Simulation summary

With r²SCAN, we obtain for rhombohedral CaAg2(CO3)2 [R-3, no. 148] a ΔHf of -1.54 eV/atom.

Calculations on triclinic Zn15PdHf16O48 (zinc palladium hafnium oxide) [P1, no. 1] with HSE yield a mass per unit volume of 8.39 g/cc.

Calculations on the (001) face of monoclinic Sr2CePtO6 (strontium cerium platinum oxide) [P21/c, no. 14] (on: cation) with r2SCAN+U yield a CO adsorption energy at a metal or metalloid cation site of -1.94 eV, a H2O adsorption energy at a metal or metalloid cation site of -1.66 eV and a CO adsorption energy minus H2O adsorption energy on a metal/metalloid cation of -0.28 eV.

In the lab, As4S3 (Pnma) shows a density of 3.6 g/cm³ (dimorphite II). Calculations on dimorphite (As4S3) [Pnma] with r2SCAN+rVV10 yield a mass per unit volume of 3.55 g/cc, a signed distance to the hull of all other phases (positive above) of 16 meV per atom and a cohesive energy of 3.19 eV/atom.